a-InGaZnO₄ with OH coverage of 6.9 nm⁻², surface Ga atom (bonded to 4 O; 4.7 Å below the adsorbate-free surface's top heavy atom) beside the adsorbed product of the step O-Mg(C5H5)* + H2O → O-Mg(OH)* + CpH (earlier: MgCp2 binds at O-H and loses Cp as CpH), adsorbed at an areal density of 0.86/nm² by PBEsol ΔSCF on r2SCAN+rVV10 geometries (remark: its lab check passed, but had no case like this; one small patch, and a learned potential made the glass; the surface is metastable, as it has a lower form; the product may have lower forms) -> Ga 2p3/2 binding energy shift relative to the substrate peak -0.19 eV
β-Ga₂O₃ (010) surface without adsorbates, surface Ga atom (bonded to 3 O, and to O of the adsorbate; 0.1 Å above the adsorbate-free surface's top heavy atom) beside reacted acetylacetone (enol) (split into C5H7O2 (on Ga) and H (on O)), adsorbed at an areal density of 0.73/nm² by HSE06 ΔSCF on r2SCAN+rVV10 geometries (remark: its lab check passed, but had no case like this; the surface is metastable, as it has a lower form; other products may be lower) -> Ga 2p3/2 binding energy shift relative to the substrate peak 0.74 eV
bare GaAs(110), Ga atom (in C2H6Ga; bonded to 2 C, and to As of the surface) of reacted GaMe3 (split into C2H6Ga (on As) and CH3 (on Ga)), coverage 0.74 per nm² by r2SCAN ΔSCF on r2SCAN+rVV10 geometries (remark: not checked against measurements; other products may be lower) -> ΔBE(Ga 2p3/2) relative to Ga bonded to 3 C in GaMe3(g) -0.76 eV, initial-state part of the Ga 2p3/2 shift (relative to Ga bonded to 3 C in gaseous GaMe3) 1.49 eV, final-state (screening) part of the Ga 2p3/2 shift (relative to Ga bonded to 3 C in gaseous GaMe3) -2.25 eV
gaseous triethylgallium (GaEt3), Ga atom (bonded to 3 C), isolated molecule by r2SCAN ΔSCF on r2SCAN+rVV10 geometries (remark: its lab check passed, but lacked some of these elements) -> ΔBE(Ga 2p3/2) relative to Ga bonded to 3 C in GaMe3(g) -0.40 eV, initial-state part of the Ga 2p3/2 shift (relative to Ga bonded to 3 C in gaseous GaMe3) -0.13 eV, final-state (screening) part of the Ga 2p3/2 shift (relative to Ga bonded to 3 C in gaseous GaMe3) -0.27 eV
bare β-Si3N4(0001), Ga atom (bonded to 3 N of the surface) of reacted GaMe3 (split into Ga (on N) and 3 × CH3 (on Si)), coverage 0.67 per nm² by HSE06 ΔSCF on r2SCAN+rVV10 geometries (remark: not checked against measurements; the surface is metastable, as it has a lower form; other products may be lower) -> ΔBE(Ga 2p3/2) relative to Ga bonded to 3 C in GaMe3(g) 0.85 eV
(NH₂ + H)/GaN(101̄0) (one Ga-NH₂ bond per top Ga, one N-H bond per top N), surface Ga atom (bonded to 3 N, and to N of the adsorbate; 1.8 Å below the adsorbate-free surface's top heavy atom) beside the adsorbed product of the step NH2* + aniline → NHPh* + NH3, adsorbed at an areal density of 1.01/nm² by HSE06 ΔSCF on r2SCAN+rVV10 geometries (remark: its lab check passed, but had no case like this; the product may have lower forms) -> Ga 2p3/2 binding energy shift relative to the substrate peak 0.11 eV
α-cristobalite SiO₂(101) with 4.9 Q³ silanols/nm², Ga atom (in C4H10Ga; bonded to 2 C, and to 2 O of the surface) of the adsorbed product of the step O-H* + GaEt3 → O-GaEt2* + C2H6, adsorbed at an areal density of 0.61/nm² by HSE06 ΔSCF on r2SCAN+rVV10 geometries (remark: not checked against measurements; the product may have lower forms) -> core-level Ga 2p3/2 binding-energy shift (relative to Ga bonded to 3 C in gaseous GaEt3) 0.01 eV